Within r²SCAN, YMnIr (Imma) is found to have a magnetic moment of 0.0 μB per atom.
Within r²SCAN, monoclinic LiMgAg4 (C2/m) is found to have a magnetic moment of 0.0 μB per atom.
Within r²SCAN+rVV10, tetragonal ZnGa2GeN4 (I-42m) is found to have a magnetic moment of 0.0 μB per atom.
orthorhombic hafnium diarsenide (Pnma) was studied in vdW-DF-cx, where its magnetic moment equals 0.0 μB per atom.